Simulation summary

Compound & Case & Method & Remark & Core-level C 1s binding energy (from the Fermi level, calibrated to one measured line) [eV] \\
\hline
0.25 ML O(hcp)/Ru(0001)-(2×2) & C atom (bonded to 2 H and 2 F) of intact adsorbed CH2F2, 0.99 nm⁻² coverage & RPBE ΔSCF on r2SCAN+rVV10 geometries & its lab check passed, but had no case like this & 289.07 \\